DFT results

crystal  symmetry  case  method  remark  result
aqueous half-reaction [SnCl3(OH)3]²⁻ + 2 H⁺ + 2 e⁻ ⇌ [SnCl3(OH)]²⁻ + 2 H2O  -  -  PBE0-D3(BJ)/SMD//B3LYP-D4 with no outer waters  the same calculation in ωB97M-V/SMD missed its lab check; the method's mean absolute error on like measurements is 0.38 V  standard reduction potential on the SHE scale 0.31 V
interstitial O near the interface of amorphous Al2O3 on amorphous InGa3Zn2O8  -  6.4 Å into the amorphous InGa3Zn2O8 from interface 2, bonded to 1 O at charge +2, bonded to 1 Ga + 2 In + 1 Zn at charge -2  HSE06  one site in one model; the defect moves or rebonds away from this site  net spin polarization N↑ − N↓ in charge state -1 1 Bohr magnetons; nearest-neighbor distance of the O atom, to Ga, charge state -1 1.917 Å; q_IAO(O), charge state -1 -0.90 e; Hirshfeld spin moment of the O atom carrying the most spin, charge state -1 0.84 Bohr magnetons
Si(001)-(2×1) slab with the remaining surface sites passivated by hydrogen  -  band of the Si-Cl stretch of Cl bonded to Si (mixed with the motion of the slab's own bonds; one mode per cell) at the reacting site before the step Cl* + H* → HCl(g) (with one atom from each of two neighbouring top atoms that aren't dimerised (SiH-Cl and GeH-H); each site atom also has an outer H), 2.4 nm² per periodic cell  PBEsol  not checked against measurements; rough, from few k-points  in-plane IR intensity per cell (x + y) 8.6 km/mol
t-HfO2 (space group P42/nmc) co-doped with 6.25% Al and 3.12% Ti on cation sites plus 1.56% compensating V_O per O site  -  relaxed lattice parameters and positions (zero stress), one Hf29Al2TiO63 SQS, no configurational averaging  PBEsol  the same calculation in r2SCAN+rVV10 missed its lab check; the tetragonal cell is distorted, and is tetragonal only on average  direction-averaged clamped-strain static permittivity 28.4; smallest principal component of the clamped static dielectric tensor 20.6; middle principal static relative permittivity at fixed strain 31.4; largest principal static ε_r at constant strain 33.2
supported Ta_4 cluster on a single layer of WS2  -  lowest-energy structure found, unreacted with the surface  rev-vdW-DF2  the same calculation in r2SCAN+rVV10 missed its lab check; a much lower form may have been missed; rests on an intact structure that is metastable against reacting with the surface  reaction energy for dissociation into adsorbed fragments of 2 and 2 atoms 6.08 eV
the gas-phase dissociation MoCl(PMe3)2 → MoCl(PMe3) + PMe3  -  -  B2GP-PLYP-D3(BJ)//ωB97X-D3(BJ)  not checked against measurements  D_0 1.19 eV
single Ni dopant replacing a host atom 2.1 Å under the Mo(110) surface  -  -  RPBE on rescaled rev-vdW-DF2 geometries  the same calculation in rev-vdW-DF2 missed its lab check on pure metals  E_f(Ni_Mo) referenced to solid Mo and FM bulk Ni 0.77 eV; E_seg (vs. equivalent site 4.4 Å deep, negative when this site is preferred) -0.05 eV
cyclo[CH(CH2CH3)CH2CH2CH2CH2]* -> cyclo[C(CH2CH3)CH2CH2CH2CH2]* + H* on Si-terminated NiSi2(111)  -  -  optB88-vdW//rev-vdW-DF2  the same calculation in rev-vdW-DF2 missed its lab check  reaction barrier measured from the adsorbed reactant 1.66 eV; E_a,app (from the gas-phase reactant) 0.99 eV
surface of dried amorphous SiO2, with exposed Si atoms under strain and 1.4 free OH per square nanometre  -  Cl atom (bonded to Si of the surface) of reacted SiCl4 (split into Cl3Si (on O) and Cl (on Si)), at a coverage of 0.69/nm²  r²SCAN ΔSCF on r²SCAN+rVV10 geometries  not checked against measurements; one small patch, and a learned potential made the glass; the surface is metastable, as it has a lower form; other products may be lower  Cl 2p3/2 core-electron binding energy shift (ΔCEBE) relative to Cl bound to Si in an isolated SiCl4 molecule -0.74 eV; Cl 2p3/2 BE shift, initial-state part (reference: Cl bonded to Si in gas-phase SiCl4) -0.14 eV; screening term in ΔE_B(Cl 2p3/2) relative to Si-bound Cl in SiCl4(g) -0.60 eV
cleavage of the Si–Si bond in the Si cluster model SiH2(OH)-SiH2OH by aqueous HF2⁻  -  3 additional explicit water molecules, 1 M etchant, associative mechanism  PBE0-D3(BJ)/SMD//B3LYP-D4  this method missed its lab check; in ωB97M-V/SMD it lies below a neighboring minimum, so is no barrier from that side  Gibbs free energy of TS3 (2 H transfers) relative to the separated reactants at 25 °C 53.6 kJ/mol
Ta2N  P-31m  Sn hopping between interstitial positions  optB86b-vdW on r²SCAN geometries  not checked against measurements  migration energy in the (001) plane 1.34 eV; migration barrier in all three dimensions 2.81 eV; highest saddle-point energy along the Sn diffusion path relative to bulk Sn 10.18 eV
amorphous In-Ga-O with In:Ga = 3:1  -  Ga atom (bonded to 4 O at 1.82 to 1.89 Å), pristine, quenched model 4  LAK on r²SCAN geometries  such values missed their lab check; a learned potential made the glass  ⁷¹Ga quadrupole coupling constant (C_Q) 19.9 MHz
Ga2O3 in the amorphous state  -  Ga atom (bonded to 4 O at 1.83 to 1.89 Å) (the higher in coupling of 2 such), pristine, quenched model 2  r²SCAN with semicore states  such values missed their lab check; a learned potential made the glass  ⁷¹Ga quadrupole coupling constant (C_Q) 19.8 MHz
the Si adatom on Os/Si-terminated CsCl-type OsSi(110)  -  ideal cut  RPBE + transition-state theory with r²SCAN vibrations  the same calculation in r2SCAN missed its lab check on pure metals' adatoms; this ideal face wouldn't be stable in equilibrium  decimal logarithm of the defect diffusivity in cm²/s for surface migration along [001] at 300 °C -8.4
gas-phase reaction MoH(NMe2)3 → Mo(NMe2)2 + HNMe2  -  -  r²SCAN-D4//PBE0-D3(BJ)  not checked against measurements; a ground state's spin is unsure  heat of reaction at 298 K (ΔH, negative if exothermic) 182.0 kJ/mol
reaction Ti(CH3CH(CH3)O)3(CH3C(CH3)O)* → Ti(CH3CH(CH3)O)3* + CH3C(CH3)O* on Al-terminated Al3Ti(110)  -  -  optB88-vdW//rev-vdW-DF2  the same calculation in rev-vdW-DF2 missed its lab check  reaction barrier measured from the adsorbed reactant 1.04 eV